First-principles data

crystal & case & method & remark & minimum E_seg with respect to an equivalent bulk NiAl site (negative if bound) [eV] \\
\hline
interstitial F at the Σ3 (112)[11̄0] symmetric tilt grain boundary in CsCl-type NiAl & solute coverage of 1.24 nm⁻² & r²SCAN & not checked against measurements & -0.85 \\